Computed values

When the product-side complex in the gas-phase protolytic ligand exchange Pt(OH)F₅ + H₂O → Pt(OH)₂F₄ + HF (triplet state) is calculated with ωB97X-D3(BJ), the total spin population on the atoms of the first reactant is 1.10. When the initial complex of RuH₂Cl₂ with SiH₄ on the gas-phase ligand-exchange pathway to RuH₃Cl + SiH₃Cl (triplet state) is calculated with ωB97X-D3(BJ), the total spin population on the atoms of the first reactant is 1.99. When the transition state on the gas-phase abstraction pathway from In(CH₃)₃ + O to In(CH₂)(CH₃)₂ + OH (via the spin-triplet route) is calculated with ωB97X-D3(BJ), the total spin population on the atoms of the first reactant is 1.36.